DFT results

orthorhombic Li2MnBr2Cl2 [No. 65], 1/1 superlattice; GGA-PBEsol; mean interatomic distance between chlorine and its 4 nearest neighbouring atoms 2.537 Å